First-principles data

At the r2SCAN+D3(BJ) level, AgAuS in P21/m shows a heat of formation of -0.09 eV per atom.
At the r2SCAN level, BaSrNi2O6 in Fm-3m shows a heat of formation of -1.69 eV per atom.
At the r2SCAN level, BeMg2ZnTe4 in P-42m shows a heat of formation of -0.74 eV per atom.
At the PET-OMat-S (machine-learned potential) level, ordered PbSe1.25S0.75 in Cm shows a heat of formation of -0.01 eV per atom.
According to SOGGA11, Mg4AuCu in I422 has a heat of formation of -0.34 eV per atom.
According to MACE-MPA-0+D3(BJ) (machine-learned potential), SrNbSbO6 in Cm has a heat of formation of -2.48 eV per atom.
According to optB88-vdW, Hf2ZrS6 in Cm (remark: doubtful: it includes the strain energy of another functional's geometry) has a heat of formation of -1.74 eV per atom.
According to HSE06, Pd5CdSe in P4/mmm (remark: doubtful: it includes the strain energy of another functional's geometry) has a heat of formation of -0.46 eV per atom.